Simulation summary

With RPBE//r2SCAN+rVV10, we obtain for the removal of one surface atom as InI(g) on initially clean InP(110) after adsorption of 1.4 I atoms per nm² (1.47 nm^2 surface supercell) (remark: not checked against measurements; an upper bound) an E_removal (easiest site found, any ligands from the surface) of 1.40 eV.